According to r²SCAN, Ru at the Σ5 (310)[001] symmetric tilt grain boundary in bcc W (substituting on the most compressed W site, one solute atom per 0.79 nm²) (remark: this method missed its lab check) has a segregation energy from a substitutional site in bulk W (negative if bound) of -0.16 eV.